compound & space group & theory & remark & E_mix (ref. CoSn2 and CoGa2, both I4/mcm) [meV per atom] \\
\hline
Co2GaSn3 intermetallic & Fmm2, #42 & PET-OMat-S (machine-learned potential) & doubtful: the cell and its end members may not have kept one structure & 35.68 \\
CoGaSn intermetallic & Ima2, #46 & DFT (r2SCAN) & doubtful: the cell and its end members may not have kept one structure & 92.23 \\